Calculated properties

r²SCAN on HSE06 geometries gives a pair made of silicon-site phosphorus and carbon-site chlorine in 4H-SiC (4H polytype, charge +1, spin 1/2, on the hexagonal site of C and the hexagonal site of Si, about Cs symmetry, nucleus: C with 4 Si at 1.88 to 1.90 Å, 4.4 Å from the atom with the most spin) a local spin population from Voronoi analysis of 0.015 electrons.